According to DFT-r2SCAN, SrCaRu2O6 (space group Pmc21) has a theoretical density of 6.01 g/cm3, a formation energy ΔE_cp relative to the most competing phases of 11 meV atom⁻¹, a cohesive energy of 5.40 eV/atom and a density of states at the Fermi level of 0.29 per eV per atom. At the r2SCAN+rVV10 level, LaLuSe3 (space group Cmcm) shows a volume of 26.4 Å3/atom. According to r2SCAN+rVV10, Y2FeCrO6 (space group P21/c) has an incompressibility of 205 GPa. At the r2SCAN+rVV10 level, Cu2MgSnSe4 (space group I-4) shows a volume of 23.7 Å3/atom.